Compound & Space group & Case & Theory & Remark & Result \\
\hline
LaMgCu2 & P63/mmc & r2SCAN structure & LAK + Boltzmann transport with a constant relaxation time & the same calculation in r2SCAN missed its lab check on Hall coefficients for a constant mean free path; so anisotropic that a polycrystal's value can lie far from the mean & ordinary weak-field Hall coefficient at 295 K (negative if electron-like) (field along a) 1.98 ×10⁻¹⁰ m³/C; ordinary weak-field Hall coefficient at 295 K (negative if electron-like) (field along c) 1.49 ×10⁻¹⁰ m³/C; ordinary weak-field Hall coefficient at 295 K (negative if electron-like) (averaged over directions) 1.82 ×10⁻¹⁰ m³/C \\
K6ZnBi5 & Pmmn & r2SCAN structure, axes a < c < b & r2SCAN with spin–orbit coupling + Boltzmann transport with a constant mean free path & the same calculation in r2SCAN missed its lab check; without dispersion, so weakly bound layers or chains may lie too far apart; its Fermi surface is small, so slight doping could change this greatly; the mean Hall coefficient's sign depends on the scattering that is assumed; so anisotropic that a polycrystal's value can lie far from the mean; numerically unsure, as it hardly conducts in one direction & ordinary weak-field Hall coefficient at 295 K (negative if electron-like) (field along a) 1600 ×10⁻¹⁰ m³/C; ordinary weak-field Hall coefficient at 295 K (negative if electron-like) (field along b) 110 ×10⁻¹⁰ m³/C; ordinary weak-field Hall coefficient at 295 K (negative if electron-like) (field along c) 73.0 ×10⁻¹⁰ m³/C; ordinary weak-field Hall coefficient at 295 K (negative if electron-like) (averaged over directions) 595 ×10⁻¹⁰ m³/C \\
Li$_{2}$PtH$_{2}$ & Immm & structure optimized with r2SCAN, axes chosen so that c > b > a & HSE06 + Boltzmann transport with a constant mean free path & the same calculation in r2SCAN missed its lab check; the mean Hall coefficient's sign depends on the scattering that is assumed; so anisotropic that a polycrystal's value can lie far from the mean; numerically unsure, as it hardly conducts in one direction & ordinary weak-field Hall coefficient at 295 K (negative if electron-like) (field along a) -6.27 ×10⁻¹⁰ m³/C; ordinary weak-field Hall coefficient at 295 K (negative if electron-like) (field along b) 2.45 ×10⁻¹⁰ m³/C; ordinary weak-field Hall coefficient at 295 K (negative if electron-like) (field along c) 0.045 ×10⁻¹⁰ m³/C; ordinary weak-field Hall coefficient at 295 K (negative if electron-like) (averaged over directions) -1.26 ×10⁻¹⁰ m³/C \\
PbTaSe2 & P-6m2 & r2SCAN structure & r2SCAN with spin–orbit coupling + Boltzmann transport with a constant relaxation time & the same calculation in r2SCAN missed its lab check on Hall coefficients for a constant mean free path; the lattice has imaginary phonons at 295 K in one or more functionals; a component's sign depends on the scattering that is assumed; so anisotropic that a polycrystal's value can lie far from the mean & ordinary weak-field Hall coefficient at 295 K (negative if electron-like) (field along a) 2.26 ×10⁻¹⁰ m³/C; ordinary weak-field Hall coefficient at 295 K (negative if electron-like) (field along c) -0.002 ×10⁻¹⁰ m³/C; ordinary weak-field Hall coefficient at 295 K (negative if electron-like) (averaged over directions) 1.50 ×10⁻¹⁰ m³/C \\
Mg$_{3}$Au & P6$_{3}$/mmc & at the r2SCAN equilibrium geometry & PBEsol + Boltzmann transport with a constant relaxation time & the same calculation in r2SCAN missed its lab check on Hall coefficients for a constant mean free path & ordinary weak-field Hall coefficient at 295 K (negative if electron-like) (field along a) 2.33 ×10⁻¹⁰ m³/C; ordinary weak-field Hall coefficient at 295 K (negative if electron-like) (field along c) 1.66 ×10⁻¹⁰ m³/C; ordinary weak-field Hall coefficient at 295 K (negative if electron-like) (averaged over directions) 2.11 ×10⁻¹⁰ m³/C \\
Hf$_{2}$Cd & I4/mmm & at the r2SCAN equilibrium geometry & r2SCAN + Boltzmann transport with a constant mean free path & this method missed its lab check; a component's sign depends on the scattering that is assumed & ordinary weak-field Hall coefficient at 295 K (negative if electron-like) (field along a) 8.99 ×10⁻¹⁰ m³/C; ordinary weak-field Hall coefficient at 295 K (negative if electron-like) (field along c) -2.94 ×10⁻¹⁰ m³/C; ordinary weak-field Hall coefficient at 295 K (negative if electron-like) (averaged over directions) 5.01 ×10⁻¹⁰ m³/C \\
LaPdPb & P$\bar{6}$2m & at the r2SCAN equilibrium geometry & LAK + Boltzmann transport with a constant mean free path & the same calculation in r2SCAN missed its lab check; so anisotropic that a polycrystal's value can lie far from the mean & ordinary weak-field Hall coefficient at 295 K (negative if electron-like) (field along a) 5.23 ×10⁻¹⁰ m³/C; ordinary weak-field Hall coefficient at 295 K (negative if electron-like) (field along c) -23.5 ×10⁻¹⁰ m³/C; ordinary weak-field Hall coefficient at 295 K (negative if electron-like) (averaged over directions) -4.33 ×10⁻¹⁰ m³/C \\
tetragonal SnP & - & at the r2SCAN equilibrium geometry & r2SCAN with spin–orbit coupling + Boltzmann transport with a constant relaxation time & the same calculation in r2SCAN missed its lab check on Hall coefficients for a constant mean free path; so anisotropic that a polycrystal's value can lie far from the mean & ordinary weak-field Hall coefficient at 295 K (negative if electron-like) (field along a) -3.30 ×10⁻¹⁰ m³/C; ordinary weak-field Hall coefficient at 295 K (negative if electron-like) (field along c) -2.22 ×10⁻¹⁰ m³/C; ordinary weak-field Hall coefficient at 295 K (negative if electron-like) (averaged over directions) -2.94 ×10⁻¹⁰ m³/C \\
Cu3Au-type VIr$_{3}$ & - & - & r2SCAN + Boltzmann transport with electron-phonon scattering & this method missed its lab check on Hall coefficients for a constant mean free path & ordinary weak-field Hall coefficient at 295 K (negative if electron-like) 3.32 ×10⁻¹⁰ m³/C; phonon-limited Hall mobility at 295 K 31 cm²/(V s) \\
CsCl-type LiHg & - & at the r2SCAN equilibrium geometry & r2SCAN + Boltzmann transport with a constant mean free path & this method missed its lab check & ordinary weak-field Hall coefficient at 295 K (negative if electron-like) -0.641 ×10⁻¹⁰ m³/C \\
perovskite Ti$_{3}$AlC & - & at the r2SCAN equilibrium geometry & LAK + Boltzmann transport with a constant relaxation time & the same calculation in r2SCAN missed its lab check on Hall coefficients for a constant mean free path; the lattice has imaginary phonons at 295 K in one or more functionals & ordinary weak-field Hall coefficient at 295 K (negative if electron-like) 2.01 ×10⁻¹⁰ m³/C \\
Hf$_{2}$Pd & Fd$\bar{3}$m & at the r2SCAN equilibrium geometry & r2SCAN with spin–orbit coupling + Boltzmann transport with a constant mean free path & the same calculation in r2SCAN missed its lab check; it has a gap, or nearly one, in some functional, so may be no metal & ordinary weak-field Hall coefficient at 295 K (negative if electron-like) 5.58 ×10⁻¹⁰ m³/C \\
LuPtAl & Pnma & r²SCAN geometry, b < a < c setting & r2SCAN with spin–orbit coupling + Boltzmann transport with a constant mean free path & the same calculation in r2SCAN missed its lab check; the mean Hall coefficient's sign depends on the scattering that is assumed & ordinary weak-field Hall coefficient at 295 K (negative if electron-like) (field along a) 0.584 ×10⁻¹⁰ m³/C; ordinary weak-field Hall coefficient at 295 K (negative if electron-like) (field along b) -0.909 ×10⁻¹⁰ m³/C; ordinary weak-field Hall coefficient at 295 K (negative if electron-like) (field along c) 1.16 ×10⁻¹⁰ m³/C; ordinary weak-field Hall coefficient at 295 K (negative if electron-like) (averaged over directions) 0.279 ×10⁻¹⁰ m³/C \\
BaCd11 & I41/amd & r2SCAN structure & LAK + Boltzmann transport with a constant relaxation time & the same calculation in r2SCAN missed its lab check on Hall coefficients for a constant mean free path; the mean Hall coefficient's sign depends on the scattering that is assumed & ordinary weak-field Hall coefficient at 295 K (negative if electron-like) (field along a) -2.26 ×10⁻¹⁰ m³/C; ordinary weak-field Hall coefficient at 295 K (negative if electron-like) (field along c) -3.87 ×10⁻¹⁰ m³/C; ordinary weak-field Hall coefficient at 295 K (negative if electron-like) (averaged over directions) -2.80 ×10⁻¹⁰ m³/C \\
ScAu4 & I4/m & r2SCAN structure & LAK + Boltzmann transport with a constant mean free path & the same calculation in r2SCAN missed its lab check; a component's sign depends on the scattering that is assumed & ordinary weak-field Hall coefficient at 295 K (negative if electron-like) (field along a) 4.03 ×10⁻¹⁰ m³/C; ordinary weak-field Hall coefficient at 295 K (negative if electron-like) (field along c) 0.307 ×10⁻¹⁰ m³/C; ordinary weak-field Hall coefficient at 295 K (negative if electron-like) (averaged over directions) 2.79 ×10⁻¹⁰ m³/C \\
Ca5Au2 & C2/c & r2SCAN structure, axes b < c < a & r2SCAN + Boltzmann transport with a constant relaxation time & this method missed its lab check on Hall coefficients for a constant mean free path; the mean Hall coefficient's sign depends on the scattering that is assumed & ordinary weak-field Hall coefficient at 295 K (negative if electron-like) (averaged over directions) -0.453 ×10⁻¹⁰ m³/C \\